According to HSE06, Li2Ga2SiS6 (space group Cc) has a volume per atom of 20.8 A^3/atom. According to MEAM (force field), Fe2 Mn1 Ni5 (space group Cmmm, No. 65) (remark: without LO-TO splitting) has a highest optical phonon frequency at Γ of 288 cm-1.